Computed values

Formula	Symmetry	System	Method	Result
TaW7	P4/mmm, tetragonal	+2% biaxial (100) strain at constant perpendicular cell length	N12	density of states within about 0.2 eV of the Fermi level 0.377 states/eV per atom; energy relative to the unstrained cell 24.70 meV/atom; mean in-plane stress, positive in tension 12.65 GPa
Fe5Ir	P4/mmm, tetragonal	-	OFR2	volume 11.8 Å³ per atom